formula, case, functional, remark, "Mo 3d5/2 binding energy (referenced to the Fermi level, calibrated to one measured line) [eV]", Mo 3d5/2 binding energy shift relative to the substrate peak [eV]
bare Mo(110), "surface Mo atom (bonded to 10 Mo, and to O of the adsorbate; 0.1 Å above the adsorbate-free surface's top heavy atom; one of 2 alike) beside intact adsorbed tBuOH, coverage 0.89 per nm²", PBEsol ΔSCF on r²SCAN+rVV10 geometries, "its lab check passed, but had no case like this", 227.79, -0.11